DFT results

When Cu2Te [F-43m] is calculated with r²SCAN, the density of states within about 0.2 eV of the Fermi level is 0.181 states/eV per atom and the mean Fermi velocity is 4.293 10⁵ m/s.

When TiSi4C5 [P3m1] is calculated with PBEsol, the volume is 10.8 Å³/atom.

When SnPbO2 [R3m] is calculated with LDA, the calculated band gap is 1.05 eV.

We ran PET-OMAD-S (machine-learned potential) on AlBPSb [R3m] and found that its shear modulus (Hill average) is 52.26 GPa, its Young's modulus (Hill average) is 130.6 GPa, its elastic constant C11 is 163.2 GPa, its elastic constant C12 is 51.98 GPa, its elastic constant C13 is 38.05 GPa and its elastic constant C33 is 200.8 GPa.

We ran PBE on Fe2Co3Pt3 [P-4m2] (-2.4% uniaxial strain along [001]) and found that its mean transverse strain is 0.930 %.

We ran r²SCAN on Rh [Fm-3m] and found that its density of states within about 0.2 eV of the Fermi level is 1.282 states/eV per atom and its mean Fermi velocity is 6.242 10⁵ m/s.

When In4AgPt [P4/mmm] is calculated with LDA (remark: doubtful: it includes the strain energy of another functional's geometry), the formation energy is -0.08 eV/atom.

We ran PBEsol on SnGe [R3m] (-0.8% isotropic strain within the (0001) plane) and found that its density of states within about 0.2 eV of the Fermi level is 0.116 states/eV per atom, its energy relative to the unstrained cell is 1.364 meV/atom and its mean in-plane stress, positive in tension is -0.839 GPa.